DFT results

crystal & symmetry & case & theory & remark & result \\
\hline
RaInO6I & P312 & - & r²SCAN & without LO-TO splitting & highest phonon wavenumber at q = 0 (without LO–TO splitting) 690 cm^-1 \\
GaAl$_{4}$SbAs$_{4}$ & Imm2 & at 6 GPa & HLE17 & - & calculated E$_{g}$ (direct) 1.661 eV \\